the reaction MoF6(g) + 2 Al(CH3)3(g) → Mo(s) + 2 AlF3(g) + 3 C2H6(g) by r2SCAN+rVV10//rev-vdW-DF2 (remark: this method missed its lab check, putting depositions too far uphill) -> electronic reaction energy -7.99 eV, reaction free energy with each gas at 1 bar (200 °C) -8.55 eV, reaction free energy with each gas at 1 bar (300 °C) -8.71 eV, reaction free energy with each gas at 1 bar (400 °C) -8.85 eV
bare β-Ga2O3(010), surface Ga atom (bonded to 5 O; 1.7 Å below the adsorbate-free surface's top heavy atom) beside reacted SiF4 (split into F3Si (on Ga and O) and F (on Ga)), coverage 0.73 per nm² by r2SCAN ΔSCF on r2SCAN+rVV10 geometries (remark: its lab check passed, but had no case like this; the surface is metastable, as it has a lower form; its calibration, in a metal, may not carry over; other products may be lower) -> core-level Ga 2p3/2 binding energy (from the vacuum level of the adsorbate-free surface, calibrated to one measured line) 1123.87 eV
Al on Ti's site in amorphous Ti35Al15N50, mean over sites by r²SCAN (remark: not checked against measurements; a learned potential made the glass; sites were chosen for an easy hop of the host's atom) -> binding energy to a neighbouring Ti vacancy (positive if they attract) -0.03 eV, activation energy of the vacancy hop relative to Ti's own (barrier difference less binding) -0.24 eV
gas-phase protolysis ScCp2Cl + N2H4 → Sc(NH2NH)CpCl + CpH by transition-state theory with Eckart tunneling on ωB97M-V//ωB97X-D3(BJ) (remark: this method missed its lab check on rates) -> log10 of the rate constant in cm³ molecule⁻¹ s⁻¹ (100 °C, high-pressure limit) -22.9, log10 of the rate constant in cm³ molecule⁻¹ s⁻¹ (200 °C, high-pressure limit) -21.2, log10 of the rate constant in cm³ molecule⁻¹ s⁻¹ (300 °C, high-pressure limit) -20.1, log10 of the rate constant in cm³ molecule⁻¹ s⁻¹ (400 °C, high-pressure limit) -19.3